Q: What does r2SCAN give for orthorhombic Au2CuNiSn2 (Immm, no. 71) (uniaxial strain ε = +0.75% along [001]) (remark: without LO-TO splitting)?
A: The highest phonon wavenumber at q = 0 (without LO–TO splitting) is 185 1/cm.

Q: What does r2SCAN give for hexagonal BCK (P6_3/mmc, no. 194)?
A: The calculated Eg (direct) is 1.141 eV.

Q: What does PBEsol give for orthorhombic BaCa3S4 (Cmmm, no. 65) (remark: without LO-TO splitting)?
A: The highest phonon wavenumber at q = 0 (without LO–TO splitting) is 272 1/cm.

Q: What does r2SCAN give for cubic perovskite BaMoO3 (uniaxial strain ε = +0.5% along [001])?
A: The lowest q = 0 optical phonon frequency ν_opt (minus sign if imaginary) is 143.9 1/cm.

Task: estimate the r2SCAN result for AlVO4 (P2/c) (at 3 GPa).
Answer: mean atomic volume 9.0 Å³ per atom

Task: estimate the WC result for trigonal Mg2PbS3 (P-3m1, no. 164).
Answer: formation energy from the elements -1.15 eV atom⁻¹

Q: What does r2SCAN+SOC give for hexagonal Au5In (P-62m, no. 189)?
A: The D(E) averaged from about 0.2 eV below to about 0.2 eV above EF is 0.296 states/eV per atom.

Q: What does LDA give for orthorhombic BrGaS (Pmn2_1, no. 31)?
A: The bulk modulus B is 24 GPa.

Task: estimate the r2SCAN+D3(BJ) result for orthorhombic Ga2Ti (Cmmm, no. 65) (remark: doubtful: the cells may differ in a second way, such as a distortion that only some of them made, so their differences needn't come from the stated change).
Answer: D(E) averaged from about 0.4 eV below to about 0.4 eV above EF 0.614 states/eV per atom

Q: What does r2SCAN give for zinc-blende beryllium selenide ((001) biaxial strain, ε = -1.5%)?
A: The lowest q = 0 optical phonon frequency ν_opt (minus sign if imaginary) is 504.8 1/cm, the lattice thermal conductivity (κxx + κyy + κzz)/3 at room temperature is 111.5 W m⁻¹ K⁻¹, the κL perpendicular to c at room temperature is 110.7 W m⁻¹ K⁻¹, the c-axis phonon thermal conductivity κph at room temperature is 113.0 W m⁻¹ K⁻¹ and the isotopically pure lattice thermal conductivity κ_pure at room temperature, averaged over x, y and z is 280.1 W m⁻¹ K⁻¹.

Task: estimate the PBEsol+SOC result for trigonal Ir2Ru (P-3m1, no. 164).
Answer: D(E) averaged from about 0.2 eV below to about 0.2 eV above EF 0.926 states/eV per atom

Q: What does PBEsol give for WRh3 (P63/mmc) (remark: without LO-TO splitting)?
A: The highest phonon wavenumber at q = 0 (without LO–TO splitting) is 254 1/cm.